Compound & Symmetry & Functional & Remark & Formation energy per atom [eV atom⁻¹] \\
\hline
FeAu$_{4}$Cu$_{3}$ & Pmmm, #47 & GGA-PBEsol & - & 0.03 \\
SmS2 & P21/c & GGA-PBEsol & - & -1.68 \\
Zn$_{2}$PSb$_{3}$ & Cmc2$_{1}$, #36 & GGA-PBEsol & - & 0.10 \\
BaNiO2 & P3121 & r²SCAN & - & -1.98 \\
Rh4Co5Ni & P-6m2 & MACE-MPA-0 (machine-learned potential) & - & 0.09 \\
Ni$_{3}$GeS$_{2}$ & P6$_{3}$/mmc, #194 & PET-OMat-S (machine-learned potential) & doubtful: it includes the strain energy of another functional's geometry & -0.19 \\
CrRu$_{2}$MgZn & Pmmn, #59 & GGA-PBEsol & - & 0.02 \\
MgAg$_{2}$SiSSe$_{3}$ & Cm, #8 & GGA-PBEsol & - & -0.51 \\
PbSiC$_{2}$ & R3m, #160 & rev-vdW-DF2 & - & 0.92 \\
La$_{6}$In$_{2}$AlGe & F222, #22 & SevenNet-0 (machine-learned potential) & - & -0.49 \\
MoNi3Cu4 & P-4m2 & r²SCAN & doubtful & 0.17 \\
Hf$_{4}$Ta$_{4}$Ti$_{7}$Mn & P-43m, #215 & SevenNet-l3i5 (machine-learned potential) & - & 0.03 \\